Computed values

At the HSE06-D3(BJ)//r2SCAN+rVV10 level, a neutral Zn atom on In's site in clean InN(0001) with a 2×2 In-adatom reconstruction (periodic surface cell, 1.30 nm²) (remark: r2SCAN+rVV10 missed its lab check; the polar slab has an unscreened field; the reference's carrier lies at the surface, so it depends on that one's depth) shows a segregation energy to the adatom position, referenced to the fifth layer (negative if favorable) of -0.14 eV, a segregation energy from the fifth atomic layer to a threefold top-layer site (negative if favourable) of -0.72 eV and an energy change on moving the solute from the fifth to the third atomic layer (negative if favourable) of -0.23 eV.
At the LAK on r2SCAN geometries level, an O atom (bonded to 3 In and 1 Ga; 3.53 Å from the defect) at interstitial H (charge -1; as a hydroxyl; nearest metals Zn at 2.4 Å, In at 2.7 Å, In at 3.1 Å, Ga at 3.1 Å and Ga at 3.2 Å) in a-InGaZnO (In:Ga:Zn = 4:1:1) (remark: such values missed their lab check; a learned potential made the glass; it may ionize in a larger cell; metals trap two of the electrons, and in HSE06 such forms are almost never as stable as charge +1; includes a lasting rearrangement of the glass) shows an electric quadrupole coupling constant C_Q of the O-17 nucleus of -2.40 MHz.
At the r2SCAN-D4//ωB97X-D3(BJ) level, the gas-phase reaction Rh(C2H4)(acac) + GeH4 → RhH(C2H4)(GeH3)(acac) (acac: acetylacetonate) (remark: the same calculation in ωB97M-V missed its lab check on transition metals' reaction enthalpies; the bond is only partly broken in the product) shows a ΔH_rxn at 298 K of -162.6 kJ mol⁻¹.
At the optB88-vdW level, phosphorus (P) (Cmce) (A17 structure with a shortest and b longest, pulled along [001], remaining stresses zero) (remark: the same calculation in r2SCAN+rVV10 missed its lab check) shows an ideal tensile strength (first maximum of the true stress) of 7.24 GPa.